Task: estimate the GGA-PBEsol result for SrGa$_{2}$SiN$_{4}$ [I$\bar{4}$2m, tetragonal].
Answer: long-wavelength refractive index (mean over directions) 2.532

Q: What does optB88-vdW give for Ba$_{2}$SiSe$_{5}$ [Cm, monoclinic]?
A: The electron effective mass is 0.87 electron masses.

Task: estimate the PET-OMat-S (machine-learned potential) result for RhNiCuIn [F$\bar{4}$3m, cubic].
Answer: shear modulus (Hill average) 39.48 GPa, Young's modulus (Hill average) 109.2 GPa, elastic constant C11 171.5 GPa, elastic constant C12 146.4 GPa, elastic constant C44 80.92 GPa and Poisson's ratio (Hill average) 0.383

Task: estimate the GGA-PBEsol result for cadmium hexafluorozirconate (CdZrF$_{6}$) [Fm$\bar{3}$m, cubic].
Answer: static dielectric constant 6.2

Task: estimate the GGA-PBEsol result for TiNiB$_{4}$ [Cmmm, orthorhombic].
Answer: lowest optical phonon at the zone centre (negative if imaginary) 86.37 cm⁻¹, electron-phonon coupling constant λ 0.397 and electrons' mean free path at 300 K 5.220 nm

Q: What does r2SCAN+D4 give for alpha-magnesium sulfate?
A: The computed smallest direct gap is 6.634 eV.

Task: estimate the GGA-PBEsol result for Ca$_{2}$Ga$_{2}$Al$_{2}$Se$_{3}$S$_{5}$ [P1, triclinic].
Answer: bulk modulus 46 GPa

Task: estimate the PET-OMAD-S (machine-learned potential) result for SrN2 [I4/mmm] (remark: without LO-TO splitting).
Answer: highest zone-center phonon 1555 cm⁻¹